With DFT (r2SCAN), we obtain for monoclinic Ga₆Cd₃Zn₂LiBa₃ (#5) a N(E) within ~0.4 eV of EF of 0.465 states/eV per atom and an energy relative to the composition-weighted average of BaZnCdGa₂ and BaLiCdGa₂ in their Imm2 forms of -0.262 meV atom⁻¹. Calculations on Ge substituting for Al in ScAl2Si (P4/mmm) (1 in 16) with hybrid DFT (HSE06) yield a N(E) within ~0.4 eV of EF of 0.327 states/eV per atom.